First-principles data

1. MgCdZnO3 [P21/m], neutral F interstitial, 24-atom cell: r2SCAN (remark: doubtful: the cell, or its vacuum, may be too small for this result) largest shift of a host atom 0.499 Å
2. rock-salt SnP [Fm-3m], neutral H interstitial, 32-atom cell: PBEsol largest shift of a host atom 0.296 Å